Computed values

crystal, space group, case, functional, remark, result
surface reaction MoOCl3(ads) + AlH3(ads) → AlH3Cl(ads) + MoOCl2(ads) on Mo(110), -, -, optB88-vdW//rev-vdW-DF2, "the same calculation in rev-vdW-DF2 missed its lab check; only an estimate, as no saddle converged; further bonds break past the saddle", activation barrier from the separately adsorbed reactants 0.93 eV
gaseous SiF(NHtBu), -, name: (tert-butylamido)fluorosilicon, ωB97M-V//ωB97X-D3(BJ), not checked against measurements; the ion is at best metastable, adiabatic electron affinity -0.35 eV
reaction Nb(Cp)* + H* → Nb* + CpH* on Si-terminated NbSi2(10-12), -, -, RPBE//rev-vdW-DF2, "the saddle has no imaginary mode on a rigid slab; the saddle is only one stage's, and another may be higher; the barrier may be too low, as DFT didn't follow the whole path; DFT didn't follow the whole path", activation barrier from the separately adsorbed reactants 4.05 eV
amorphous SiO2 with 4.1 OH per nm², -, "reaction O-H* + HfCp2Me2 → O-Hf(C5H5)2Me* + CH4 (HfCp2Me2 = bis(cyclopentadienyl)dimethylhafnium) at a full inhibitor layer of (dimethylamino)trimethylsilane (bound by SiMe3(NMe2) + H* → SiC3H9* + C2H7N; 2.8 per nm²), 1.45 nm² cell", optB88-vdW//r2SCAN+rVV10, "not checked against measurements; from a constrained structure, not a true saddle; one patch of a glass that a learned potential made; the slab has a lower form; the true top may be higher", "transition-state energy (relative to the separated reactants) 1.77 eV; activation barrier (from the adsorbed state) 2.57 eV; shift of the transition-state energy by the inhibitor (inhibited less uninhibited surface, each at its best site) 2.83 eV"
single gas-phase pair of neutral Fe and As atoms, -, most stable electronic state found within the spin-unrestricted approach, scalar-relativistic CCSD(T), unlike r2SCAN's, net number of unpaired spins (1.8 Å apart) 1
germanium, Fd-3m, "ordered substitutional alloy with Sn occupying 1/2 of the Ge sites, electrically neutral F-43m cell of GeSn, shear loading along [11-2] on (111), fully relaxed apart from the imposed shear", HSE06 on r2SCAN geometries, on a coarse k-mesh that may miss the band edges, "band gap (from the highest filled to the lowest empty level, so zero if the guest adds carriers, at r2SCAN's highest stress) 0.00 eV"
free-standing (100) slab of tetragonal (P42/nmc) HfO2 with 8 cation layers, -, "indexed with a = 3.6 Å, b = 3.6 Å, c = 5.2 Å, coverage of 3 NH3 per 37 Å² on each surface", one-shot HSE06 on r2SCAN+rVV10 orbitals and geometries, not checked against measurements; some molecules are loosely bound and turn easily; sensitive to the arrangement of H; the k-mesh can miss a band edge, "electron affinity (from the bulk band edge, face with the higher vacuum level) -0.17 eV; electron affinity (from the bulk band edge, face with the lower vacuum level) -0.23 eV"
gaseous AlH(NCO)⁺, -, "singlet, cation of: hydrido(isocyanato)aluminium", ωB97X-D3(BJ), -, zero-point energy 0.565 eV; lowest harmonic wavenumber 102 cm-1; highest harmonic wavenumber 2415 cm-1
protonolysis reaction RhH(CO)4(g) + HCl(g) → RhCl(CO)4(g) + H2(g), -, -, PBE0-D3(BJ) on a saddle from the learned potential OrbMol-v2, not checked against measurements; DFT didn't confirm this saddle, transition-state electronic energy relative to the separated reactants (singlet path) 139.0 kJ/mol
amorphous phase of In-Ga-Zn-O with 1:4:1 cation stoichiometry, -, "Ga atom (neighbours O at 1.84, 1.85 and 1.87 Å; H at 1.55 Å; nearest metal Zn at 2.94 Å; 1.55 Å from the defect) at interstitial H (charge -1; as H on metal; nearest metals Ga at 1.5 Å, Zn at 1.7 Å, Ga at 2.9 Å, Ga at 3.3 Å and Ga at 3.4 Å)", r2SCAN, "not checked against measurements; a learned potential made the glass; usually not the lowest form at this charge; without the cell's charged background, about 0.2 eV higher per unit of positive charge; with the core hole its sign may differ", initial-state Ga 1s binding-energy shift (relative to its element's mean in the defect-free film) -0.06 eV; initial-state Ga 1s binding-energy shift (relative to the same atom without the defect) -0.30 eV
beta-Si3N4, P63/m, "vacancy of Si next to interstitial O, charge +3, spin 1/2, about C1 symmetry, nucleus: N with 1 N at 1.35 Å and 2 Si at 1.79 to 1.89 Å, 1.35 Å from the atom with the most spin", PBEsol on HSE06 geometries, -, isotropic ¹⁴N hyperfine coupling a 4.09 MHz; axial ¹⁴N hyperfine coupling b (A∥ = a + 2b) 12.0 MHz; quadrupole coupling eQVzz/h of ¹⁴N 4.77 MHz; net spin on the atom (in its Voronoi cell) 0.228 electrons
InGaZnO4 quenched into the amorphous state at 3 K ps⁻¹, -, "O atom (bonded to 2 In and 1 Zn; 3.81 Å from the defect) at interstitial H (charge +1; as a hydroxyl; nearest metals Zn at 2.6 Å, Ga at 2.6 Å, Zn at 2.7 Å, In at 2.8 Å and In at 3.2 Å)", LAK on r2SCAN geometries, such values missed their lab check; a learned potential made the glass; includes a lasting rearrangement of the glass, quadrupole coupling C_Q of ¹⁷O 4.88 MHz
"surface reaction CH3NC(CH3)NCH2_ads → CH3NC(CH3)NCH_ads + H_ads on RhAl(110), Al/Rh termination", -, -, rev-vdW-DF2, this method missed its lab check, activation barrier from the adsorbed reactant 0.71 eV; energy of the transition state relative to the gas-phase reactant -1.89 eV
wurtzite gallium mononitride, -, "germanium atom occupying a nitrogen lattice site (Ge_N), charge 0, spin 1/2, about C1 symmetry, nucleus: Ga with 4 N at 1.93 to 1.95 Å, 4.94 Å from the atom with the most spin", DD-PBE0 on HSE06 geometries, -, quadrupole coupling eQVzz/h of ⁶⁹Ga -4.06 MHz; net spin on the atom (in its Voronoi cell) 0.006 electrons
gas-phase dissociative electron attachment e⁻ + SiMe3(OAc) → SiMe3⁻ + OAc, -, -, ωB97M-V//ωB97X-D3(BJ), not checked against measurements, thermochemical threshold energy at 0 K 4.49 eV
gas-phase dissociative electron attachment e⁻ + TeMe(NCO) → Te(NCO) + CH3⁻, -, -, r2SCAN-D4//ωB97X-D3(BJ), not checked against measurements, thermochemical threshold energy at 0 K 2.18 eV